DFT results

formula; symmetry; method; result
Tl2CdBr2F2; I4/mmm; r²SCAN+rVV10; "n-type DOS effective mass 0.49 m0; effective conduction band density of states (300 K) 8.5e+18 per cm³; energy separation between the two lowest conduction bands 3.24 eV; effective hole mass 0.82 m0; hole density-of-states effective mass 3.0 m0; effective density of states in the valence band at 300 K 1.3e+20 per cm³"
SrMg2VF8; Cmmm; r²SCAN+U; "n-type DOS effective mass 0.35 m0; effective conduction band density of states (300 K) 5.1e+18 per cm³; E(next same-spin CB) − E(lowest CB) 1.05 eV; energy distance to the bottom of the conduction band of opposite spin 0.17 eV; hole density-of-states effective mass 31 m0; effective density of states in the valence band at 300 K 4.4e+21 per cm³"
K3MoO4; Pmn21; r²SCAN+U; "n-type DOS effective mass 0.48 m0; effective conduction band density of states (300 K) 8.4e+18 per cm³; E(next same-spin CB) − E(lowest CB) 0.99 eV; energy distance to the bottom of the conduction band of opposite spin 0.23 eV; effective hole mass 13 m0; hole density-of-states effective mass 9.8 m0"
NiTlNaCl6; No. 163; r²SCAN+U+rVV10; "n-type DOS effective mass 0.84 m0; effective conduction band density of states (300 K) 1.9e+19 per cm³; E(next same-spin CB) − E(lowest CB) 0.03 eV; energy distance to the bottom of the conduction band of opposite spin 0.04 eV; effective hole mass 7.2 m0; hole density-of-states effective mass 11 m0"
MoW2AlO8; No. 13; r²SCAN+U; "n-type DOS effective mass 4.1 m0; effective conduction band density of states (300 K) 2.1e+20 per cm³; E(next same-spin CB) − E(lowest CB) 0.00 eV; effective hole mass 11 m0; hole density-of-states effective mass 11 m0; effective density of states in the valence band at 300 K 9.2e+20 per cm³"
NpTm3Rb3S8; No. 166; r²SCAN+rVV10; "n-type DOS effective mass 5.8 m0; effective conduction band density of states (300 K) 3.5e+20 per cm³; E(next same-spin CB) − E(lowest CB) 0.00 eV; energy distance to the bottom of the conduction band of opposite spin 0.72 eV; effective hole mass 2.3 m0; hole density-of-states effective mass 1.6 m0"
Cs4V2S7; C2/m; r²SCAN+rVV10; "n-type DOS effective mass 2.8 m0; effective conduction band density of states (300 K) 1.2e+20 per cm³; energy separation between the two lowest conduction bands 0.00 eV; effective hole mass 0.92 m0; hole density-of-states effective mass 1.4 m0; effective density of states in the valence band at 300 K 4.1e+19 per cm³"
Cs2TlSb; Imm2; r²SCAN+rVV10; "n-type DOS effective mass 2.0 m0; effective conduction band density of states (300 K) 6.9e+19 per cm³; energy separation between the two lowest conduction bands 1.29 eV; effective hole mass 0.99 m0; hole density-of-states effective mass 2.0 m0; effective density of states in the valence band at 300 K 7.2e+19 per cm³"
VPbCaCl6; No. 163; r²SCAN+U+rVV10; "n-type DOS effective mass 3.6 m0; effective conduction band density of states (300 K) 1.7e+20 per cm³; E(next same-spin CB) − E(lowest CB) 0.19 eV; effective hole mass 32 m0; hole density-of-states effective mass 25 m0; effective density of states in the valence band at 300 K 3.1e+21 per cm³"
BeMgTe2; No. 31; r²SCAN+rVV10; "n-type DOS effective mass 0.40 m0; effective conduction band density of states (300 K) 6.5e+18 per cm³; energy separation between the two lowest conduction bands 0.72 eV; effective hole mass 0.58 m0; hole density-of-states effective mass 1.1 m0; effective density of states in the valence band at 300 K 2.9e+19 per cm³"
PdNiSc2Sb2; No. 6; r2SCAN meta-GGA; "n-type DOS effective mass 0.95 m0; effective conduction band density of states (300 K) 2.3e+19 per cm³; energy separation between the two lowest conduction bands 0.14 eV; effective hole mass 0.40 m0; hole density-of-states effective mass 0.72 m0; effective density of states in the valence band at 300 K 1.5e+19 per cm³"
K2MnBr4; P21/m; r²SCAN+U+rVV10; "n-type DOS effective mass 0.45 m0; effective conduction band density of states (300 K) 7.5e+18 per cm³; E(next same-spin CB) − E(lowest CB) 0.23 eV; effective hole mass 3.6 m0; hole density-of-states effective mass 5.2 m0; effective density of states in the valence band at 300 K 2.9e+20 per cm³"
Ga2CuTlBr8; No. 147; r²SCAN+rVV10; "n-type DOS effective mass 0.40 m0; effective conduction band density of states (300 K) 6.4e+18 per cm³; energy separation between the two lowest conduction bands 0.72 eV; effective hole mass 11 m0; hole density-of-states effective mass 17 m0; effective density of states in the valence band at 300 K 1.8e+21 per cm³"
Pb3Cs2; No. 15; r2SCAN meta-GGA; "n-type DOS effective mass 1.8 m0; effective conduction band density of states (300 K) 5.9e+19 per cm³; energy separation between the two lowest conduction bands 0.55 eV; effective hole mass 0.13 m0; hole density-of-states effective mass 0.90 m0; effective density of states in the valence band at 300 K 2.1e+19 per cm³"
VSn2Br6; No. 14; r²SCAN+U+rVV10; "n-type DOS effective mass 1.5 m0; effective conduction band density of states (300 K) 4.5e+19 per cm³; E(next same-spin CB) − E(lowest CB) 0.00 eV; energy distance to the bottom of the conduction band of opposite spin 0.06 eV; effective hole mass 8.7 m0; hole density-of-states effective mass 11 m0"
PuHgLi2Cl8; No. 10; r²SCAN+rVV10; "n-type DOS effective mass 9.0 m0; effective conduction band density of states (300 K) 6.7e+20 per cm³; E(next same-spin CB) − E(lowest CB) 0.20 eV; energy distance to the bottom of the conduction band of opposite spin 1.09 eV; effective hole mass 2.8 m0; hole density-of-states effective mass 3.6 m0"